the post-reaction complex of the ligand exchange NbI<sub>5</sub> + Zn(C<sub>2</sub>H<sub>5</sub>)<sub>2</sub> → Nb(C<sub>2</sub>H<sub>5</sub>)I<sub>4</sub> + Zn(C<sub>2</sub>H<sub>5</sub>)I in the gas phase (singlet) was studied in ωB97X-D3(BJ), where its Zn-I internuclear distance for the bond formed in going from reactants to products equals 2.65 angstrom and its zinc-iodine bond order from Mayer analysis for the bond that the reaction forms equals 0.46. gaseous ZnI2 (name: zinc diiodide) was studied in ωB97X-D3(BJ), where its Zn–I distance (center to ligand) equals 2.398 angstrom and its I-Zn-I bond angle equals 180 °.